gaseous TiBr4, 10 Pa partial pressure, N2 buffer gas at 100 Pa / unimolecular rate theory on r2SCAN-D4//PBE0-D3(BJ) (remark: the same calculation in ωB97M-V missed its lab check on main-group rates) / common logarithm of the upper bound to the total one-step unimolecular thermal decomposition rate in s⁻¹ at 100 °C -30.0 / common logarithm of the upper bound to the total one-step unimolecular thermal decomposition rate in s⁻¹ at 200 °C -20.5 / common logarithm of the upper bound to the total one-step unimolecular thermal decomposition rate in s⁻¹ at 300 °C -14.4 / common logarithm of the upper bound to the total one-step unimolecular thermal decomposition rate in s⁻¹ at 400 °C -10.3 / conservative (lower-bound) decomposition temperature, total one-step unimolecular rate of 0.01 s⁻¹ 800 °C
clean Si(001)-2×1, reaction SiH3Cl(g) → SiH2Cl* + H* (dissociative adsorption) at the two atoms of one dimer (bare Si and bare Si), 2.36 nm² cell / r2SCAN+rVV10 (remark: this method missed its lab check on barriers) / E_a from the adsorbed state 0.09 eV / apparent barrier referenced to separated reactants -0.39 eV / reverse reaction barrier 1.96 eV
theta-Al2O3, Hf-for-Al substitution paired with a Si-for-Al substitution, defect charge -1, Cs point symmetry / DFT-r2SCAN / average distance between the defect Si atom and 3 neighboring O atoms 1.724 angstrom / net integrated spin magnetization 1 μB
Hf [P63/mmc], Be solute atom at an Hf lattice site near the I2 SF on (0001) / RPBE on r2SCAN geometries (remark: not checked against measurements) / ΔE_seg (site adjacent to the fault plane, nearest position, negative = segregation favored) -0.101 eV / minimum segregation energy among sites near the fault, negative if attractive -0.116 eV
Ru substituting for Al at the Σ3 (111)[1-10] symmetric tilt grain boundary in NiAl with the CsCl structure, substitutional at the most compressed Al site, one solute per 0.57 nm² / DFT-r2SCAN (remark: not checked against measurements) / impurity segregation energy with respect to a substitutional lattice site in bulk NiAl (negative if bound) 0.00 eV
reaction SiHI2* → SiHI* + I* on Si-terminated ZrSi2(021) (axes c < a < b) / harmonic transition-state theory on RPBE//rev-vdW-DF2 / 200 °C forward rate constant, log10(k/s⁻¹) 11.0 / 300 °C forward rate constant, log10(k/s⁻¹) 11.3 / 400 °C forward rate constant, log10(k/s⁻¹) 11.5 / log10 of the reverse rate coefficient in s⁻¹ per surface site at 300 °C, for unit coverages of the reacting species 3.9
polar orthorhombic (Pca21) ZrO2 with Ce on 6.25% of the cation sites, (111) film at +2% biaxial strain, one quasi-random Zr30Ce2O64 cell, single domain, axis 1 the long one and 3 along the polarization as counted from fluorite / r2SCAN+rVV10 / clamped-ion term e33^(0) 0.64 C m⁻² / internal-strain contribution to the piezoelectric constant e33 -2.31 C m⁻² / clamped-ion elastic stiffness constant c33 402 GPa
the gas-phase dissociation SiH3(NHMe) → SiH3 + NHMe / r2SCAN-D4//ωB97X-D3(BJ) (remark: not checked against measurements) / bond dissociation energy at 0 K 3.73 eV
reaction SrCl2(g) + e⁻ → SrCl(g) + Cl⁻(g) / B2GP-PLYP-D3(BJ)//ωB97X-D3(BJ) (remark: not checked against measurements) / thermochemical threshold at 0 K 1.26 eV
the gas-phase dissociative electron attachment e⁻ + NH2OH → HONH⁻ + H, parent molecule: hydroxylamine / B2GP-PLYP-D3(BJ)//ωB97X-D3(BJ) (remark: not checked against measurements) / thermochemical threshold at 0 K 3.49 eV
supported Ru_5 cluster on bare m-HfO2(-111), lowest-lying isomer found, unreacted with the support / DFT-PBEsol (remark: the same calculation in r2SCAN+rVV10 missed its lab check; rests on an intact structure that is metastable against reacting with the surface) / cluster binding energy per atom vs. separated adatoms on the surface (positive = bound) 1.80 eV / energy to remove one atom from the cluster as an isolated adatom 3.09 eV
bare W(110), reaction [C5H4N]* + Hf(MeCp)2Me(OMe) → Me* + [C5H4N]Hf(MeCp)2(OMe)* (Hf(MeCp)2Me(OMe) = methoxo(methyl)bis(methylcyclopentadienyl)hafnium) at a full inhibitor layer of pyridine (bound by pyridine → C5H4N* + ½ H2; 4.7 per nm²), less one molecule per cell,, 1.48 nm² cell / optB88-vdW//r2SCAN+rVV10 (remark: not checked against measurements; the top may be a constrained point on the way into the layer) / transition-state energy referenced to the reactants at infinite separation 0.28 eV
gas-phase dissociative electron attachment e⁻ + CoCp(C2H4) → CoCp⁻ + C2H4 / B2GP-PLYP-D3(BJ)//ωB97X-D3(BJ) (remark: not checked against measurements; spin-contaminated; a structure keeps a stray imaginary mode) / thermochemical threshold at 0 K 0.56 eV
alpha-quartz SiO2, Zn-for-Si substitution, total magnetization (μB): 0 for q = 0, 1 for q = -1 / HISS (remark: a lower electronic state was found; such values missed their lab check) / photon energy of vertical emission on electron capture at charge 0, if radiative 0.28 eV / optical ionization energy (vertical) for hole detrapping from charge 0 8.69 eV
aqueous cleavage of the Hf-O bond of Hf(OH)3-OTi(OH)3 (a cluster model of doped or mixed HfO2) by OH⁻, hydrolysis reaction, 3 additional explicit waters, etchant concentration 1 mol/L / B3LYP-D4/C-PCM (remark: this method missed its lab check; the metal has fewer neighbors than in many solids, so may react far more easily than its film; the metal may hold too few waters; ωB97M-V's barriers on metals are below measured ones; forms with a further bridge, which can be much lower, were left out) / G(top) − G(bottom) at 25 °C for the two points that set the ωB97M-V barrier 58.9 kJ mol⁻¹
substitutional N at the O site in amorphous InGaZnO4, parent site O, CN = 3: Ga (1.83 Å), Zn (1.93 Å), Zn (1.96 Å) / HSE06 (relaxed in HSE06) (remark: a learned potential made the glass; not checked against measurements, and a related check on crystals missed; one site in one model; includes a lasting rearrangement of the glass) / effective correlation energy U_eff 0.78 eV